[DFT (r2SCAN)] Hf3Pt2CuZn3 in P-62m: Cu quadrupolar coupling magnitude = 11.5 MHz, highest pure quadrupole resonance frequency of copper = 5.75 MHz, electric field gradient Vzz at Zn = -2.63 ×10²¹ V/m², EFG asymmetry parameter η at the Zn site = 0.65, Zn quadrupolar coupling magnitude = 7.77 MHz, highest pure quadrupole resonance frequency of zinc = 2.18 MHz
[DFT (r2SCAN)] Sc2TiZn in P4/mmm, No. 123: plasma frequency = 2.41 eV, RMS Fermi velocity = 2.72 ×10⁵ m/s, resistivity–mean free path product (ρλ) = 25.1 ×10⁻¹⁶ Ω m², lowest Drude plasma frequency = 1.65 eV, maximum plasma frequency = 2.71 eV, resistivity scaling figure of merit ρλ for the best axis = 20.8 ×10⁻¹⁶ Ω m²
[DFT (r2SCAN)] Sr2ScF7 in P21/c: me* along a = 32 mₑ
[DFT (r2SCAN)] CaOBr2 in Cm, No. 8: electric field gradient Vzz at Ca = 2.94 ×10²¹ V/m², EFG asymmetry parameter η at the Ca site = 0.18, Ca quadrupolar coupling magnitude = 2.90 MHz, highest pure quadrupole resonance frequency of calcium = 0.620 MHz, electric field gradient Vzz at O = 23.2 ×10²¹ V/m², EFG asymmetry parameter η at the O site = 0.01
[DFT (r2SCAN)] Nb3V3Ir2 in R32: occupation n_4d per Nb atom = 4.3, niobium 4d band centre (filled states only, Fermi level at zero) = -2.59 eV, occupation n_3d per V atom = 3.9, vanadium 3d band centre (filled states only, Fermi level at zero) = -1.85 eV, occupation n_5d per Ir atom = 7.8, iridium 5d band centre (filled states only, Fermi level at zero) = -3.79 eV
[DFT (r2SCAN)] V3Pd7 in C2/m, No. 12: worst-axis resistivity scaling figure of merit ρ0 × λ = 30.8 ×10⁻¹⁶ Ω m²
[DFT (r2SCAN)] NpB2 in P6/mmm: reflectivity at 450 nm = 55 %, reflectivity at 550 nm = 55 %, reflectivity at 633 nm = 59 %, reflectivity at 650 nm = 58 %
[DFT (r2SCAN)] Ca2LaSbO6 in Pc, No. 7: b-axis hole effective mass = 3.6 mₑ, hole effective mass mh* at 14° to the [10−1] axis = 3.8 mₑ, hole effective mass mh* at 22° to the [101] axis = 9.1 mₑ
[DFT (r2SCAN)] PtAu2Al6 in Immm: ΔHf = -0.7 eV atom⁻¹
[r2SCAN+rVV10] HfP2S6 in Fdd2, No. 43: C11 = 17.0 GPa, C12 = 9.4 GPa, C13 = 3.6 GPa, C22 = 22.8 GPa, C23 = 15.7 GPa, C33 = 53.2 GPa
[r2SCAN+rVV10] Mg2GeI6 in P-31m, No. 162: density-of-states mass of conduction electrons = 2.2 mₑ, CB effective density of states at 300 K = 8.1e+19 cm^-3, energy separation to the next conduction band = 0.00 eV, valence-band hole effective mass = 1.4 mₑ, DOS effective mass m*_DOS (holes) = 2.4 mₑ, effective density of states for holes at T = 300 K = 9.3e+19 cm^-3
[DFT (r2SCAN)] Mg2HfSnN4 in P2/m: ΔHf = -1.0 eV atom⁻¹
[DFT (r2SCAN)] YPd3As2 in P-3m1, No. 164: unscreened free-carrier plasma energy ħω_p = 5.14 eV, smallest eigenvalue of the unscreened plasma frequency tensor = 4.66 eV, first (lowest) plasmon energy = 14.74 eV, plasmonic FOM (−Re ε/Im ε) at 633 nm = 0.11, total solar absorptance of an opaque surface = 42 %, light transmittance τv of a 10 nm layer = 45 %
[r2SCAN+rVV10 shifted to the HSE06 gap] Ce(H2PO2)3·H2O in P-1, No. 2: zero-frequency electronic refractive index = 1.56, electronic part of the relative permittivity (εel) = 2.44, index of refraction at 589 nm = 1.57, Δn(λ → ∞) = 0.026, optical anisotropy Δn (589 nm) = 0.027, Vd = 84
[r2SCAN+U+rVV10] Ag2Cu(SeO3)2 in C2/m: site-projected magnetic moment of Cu = 0.66 Bohr magnetons
[r2SCAN+rVV10] C9H16N2O6 in Cc, No. 9: density-of-states mass of conduction electrons = 4.8 mₑ, CB effective density of states at 300 K = 2.7e+20 cm^-3, energy separation to the next conduction band = 0.00 eV, valence-band hole effective mass = 8.0 mₑ, DOS effective mass m*_DOS (holes) = 10 mₑ, effective density of states for holes at T = 300 K = 8.5e+20 cm^-3
[DFT (r2SCAN)] Sr2CuAu3Sn4 in P-4m2, No. 115: reflectivity at 450 nm = 46 %, reflectivity at 550 nm = 45 %, reflectivity at 633 nm = 50 %, reflectivity at 650 nm = 53 %
[r2SCAN shifted to the HSE06 gap] SrYGa3O7 in Cmm2, No. 35: zero-frequency electronic refractive index = 1.79, electronic part of the relative permittivity (εel) = 3.20, index of refraction at 589 nm = 1.82, Δn(λ → ∞) = 0.041, optical anisotropy Δn (589 nm) = 0.043, Vd = 44
[DFT (r2SCAN)] Ba4Nb4O11 in P4/mmm, No. 123: shear modulus = 88.7 GPa, Young's modulus of elasticity = 225 GPa, Poisson's ratio (μ) = 0.27, ρ = 6.61 g/cm3, bulk modulus B = 158 GPa, universal anisotropy index (5G_V/GR + KV/KR − 6) = 0.24
[DFT (r2SCAN)] Sc6Pd5Al in Cmmm, No. 65: interband imaginary permittivity ε″ at 0.5 eV = 62, interband imaginary permittivity ε″ at 0.75 eV = 41, interband imaginary permittivity ε″ at 1 eV = 22, interband imaginary permittivity ε″ at 1.25 eV = 13, interband imaginary permittivity ε″ at 1.5 eV = 9.5, interband imaginary permittivity ε″ at 2 eV = 7.7
[DFT (r2SCAN)] Pt2GaSi2 in P63/mmc, No. 194: minimum Pt–Si interatomic distance = 2.42 Å, minimum Pt–Ga interatomic distance = 2.67 Å
[r2SCAN+rVV10] Cd2PAt in I-42d, No. 122: splitting of the top two valence bands = 0.00 eV
[DFT (r2SCAN)] Ta2WCu in P4/mmm, No. 123: DOS(EF) (with SOC) = 0.82 per eV per atom, cohesive energy per atom with spin-orbit coupling (SOC) = 6.59 eV atom⁻¹
[DFT (r2SCAN)] Y11Ni4Ge6 in C2/m: mean Bader atomic volume of yttrium = 17.8 Å^3, mean Bader atomic volume of nickel = 19.8 Å^3, mean Bader atomic volume of germanium = 33.1 Å^3
[r2SCAN shifted to the HSE06 gap] CsH4F5 in I41/a: zero-frequency electronic refractive index = 1.32, electronic part of the relative permittivity (εel) = 1.73, index of refraction at 589 nm = 1.32, Δn(λ → ∞) = 0.001, optical anisotropy Δn (589 nm) = 0.001, Vd = 110
[r2SCAN+rVV10] K4PaPu3Te8 in R-3m: ΔHf = -1.4 eV atom⁻¹
[DFT (r2SCAN)] Pd5Pb3 in C2/c: mean Bader atomic volume of palladium = 17.7 Å^3, mean Bader atomic volume of lead = 21.1 Å^3
[DFT (r2SCAN)] Mg3CrRh4 in P4/mmm, No. 123: Fermi-level DOS projected onto Cr 3d orbitals (per eV per Cr atom) = 0.77, Fermi-level DOS projected onto Rh 4d orbitals (per eV per Rh atom) = 0.53
[r2SCAN+rVV10] LaAuSe2 in Pbcm, No. 57: minimum Au–Se interatomic distance = 2.50 Å, minimum La–Se interatomic distance = 3.03 Å
[r2SCAN+rVV10] SrSnS2 in P4/mmm, No. 123: C11 = 102 GPa, C12 = 52.9 GPa, C13 = 18.1 GPa, C33 = 138 GPa, C44 = 17.0 GPa, C66 = 60.0 GPa
[r2SCAN shifted to the HSE06 gap] La2InN3 in C2/c, No. 15: theoretical absorption onset relative to the band gap = 0.07 eV, photon energy at which the direct absorption coefficient reaches 10 μm⁻¹ = 3.10 eV, absorption coefficient at 589 nm from direct transitions = 0.00 per μm, photovoltaic efficiency limit of a 0.5 μm film from direct optical transitions = 8.8 %
[r2SCAN+rVV10] SeBr2 in Fd-3m: Re(ε) at 633 nm = 3.0, optical dielectric constant (imaginary part, 633 nm) = 12